Calculations on Li3TaNb2Co3Al3 (Imm2, No. 44) with r²SCAN+rVV10 yield a formation energy referenced to the F-43m phases of LiTaCoAl and LiNbCoAl of -0.248 meV atom⁻¹.